Calculations on the (110) surface of BaMg3 in Fm-3m (5.5 Å film) with DFT (LDA) yield an electron work function of 2.71 eV.
With hybrid DFT (HSE06), we obtain for the (0 0 1) surface plane of SnSr$_{2}$ in Pnma (15.0 Å film) a valence band maximum below the vacuum level of 2.65 eV.
With hybrid DFT (HSE06), we obtain for the (11$\bar{2}$0) surface plane of CoRaO$_{6}$At in P312 (5.2 Å film) a conduction band minimum below the vacuum level of 4.38 eV.
Calculations on the (1 0 0) surface plane of NbSrNO$_{2}$ in I4cm (11.1 Å film) with vdW-DF2 (remark: doubtful: it includes the strain energy of another functional's geometry) yield a surface energy σ of 1.19 J/m2.
With rVV10, we obtain for the neutral niobium self-interstitial in Nb$_{2}$NiS$_{6}$ in C2/m (27-atom cell) a N(E) within ~0.4 eV of E$_{F}$ of 0.340 states/eV per atom.
Calculations on a neutral nickel vacancy (site 3 of 3) in Ni$_{5}$Co$_{6}$Ir in Cmmm (36-atom cell, from the pure elements) with DFT (r2SCAN) yield an E$_{form}$ of 1.68 eV.
Calculations on BiSbO$_{4}$ in I4$_{1}$/a with TPSS yield a calculated band gap of 2.51 eV.
Calculations on Zn$_{2}$Pt$_{3}$V in P4/mmm with r²SCAN+SOC yield a volume per atom of 14.1 Å³ per atom.